Calculated properties

| compound | case | theory | minimum Zn-Ru distance [angstrom] | net Bader charge of the Zn solute atom [e] | increase in normal expansion over the pure, solute-free grain boundary [angstrom] |
|---|---|---|---|---|---|
| Zn at the (11-21)[1-100] symmetric tilt grain boundary in hcp Ru | substituting for Ru, 2.39 solute atoms per nm² | r2SCAN | 2.52 | 0.32 | -0.01 |